Simulation summary

At the LDA level, tetragonal TiMnCo4Sn2 [P4/nmm] shows a computed band-gap energy of 0.00 eV.

At the HSE06+D3 level, trigonal TlGaSSe [P3m1] (+2.25% uniaxial strain along [1-100]) shows an a-axis length of 3.891 Å, a c of 8.187 Å, a density of 6.046 g cm⁻³, an average distance from each atom to its closest neighbor of 2.518 Å, a shortest bond length from Se to its first coordination sphere of 2.654 Å and a largest Se–ligand distance in the first coordination shell of 2.661 Å.